DFT results

Zr₂YN₃ in I4/mmm, -0.5% equibiaxial strain in (001)
functional: r2SCAN
lowest zone-center optical phonon frequency (negative if imaginary): 177.3 1/cm

MgK2ZnF6 in Fm-3m
functional: PBEsol
volume: 13.0 Å³ per atom

CdAg₂GeSeTe₃ in Cm, uniaxially strained by +1% along [100]
functional: r2SCAN
largest Se–ligand distance in the first coordination shell: 2.747 angstrom
average transverse strain: -0.353 %

Ga4AlPAs4 in R3m, -2.25% biaxial strain in the (0001) plane, other dimensions held
functional: HSEsol
calculated E_g: 1.73 eV

InCuSiS₄ in I4̄, +0.5% equibiaxial strain in (001)
functional: r2SCAN+D4
calculated smallest direct gap: 1.943 eV

Cu₂Sr₃BaO₄Se₂ in I4mm
functional: r2SCAN+rVV10
E_f: -2.11 eV per atom

ZrS3 in P21/m, +2.25% uniaxial strain along [100], other dimensions held
functional: r2SCAN+D3(BJ)
⟨d_NN⟩: 2.330 angstrom
shortest bond length from Zr to its first coordination sphere: 2.601 angstrom
largest Zr–ligand distance in the first coordination shell: 2.766 angstrom

ordered Hf₀.₅Ti₀.₅Ag in P4mm
functional: HSE06
E_f: -0.05 eV per atom